DFT results

amorphous In-Ga-O with In:Ga = 1:1, O atom (bonded to 4 In; 3.83 Å from the defect) at an O vacancy (charge 0; the missing O was bonded to 3 In and 1 Ga; nearest metals In at 1.7 Å, Ga at 1.8 Å, In at 2.2 Å, In at 2.6 Å and Ga at 3.0 Å) by DFT-r2SCAN (remark: not checked against measurements; a learned potential made the glass; with the core hole its sign may differ) → initial-state ΔBE(O 1s) vs. the O mean in the defect-free film 0.15 eV, initial-state contribution to the O 1s binding energy shift, referenced to the same atom with no defect present -0.02 eV